First-principles data

formula, space group, functional, mean interband ε2 from 800 to 2500 nm
Y₂NbMnSi₂, "P-4m2, tetragonal", r²SCAN, 30
Zr₂CuGa₂, "P4/mbm, tetragonal", r²SCAN, 30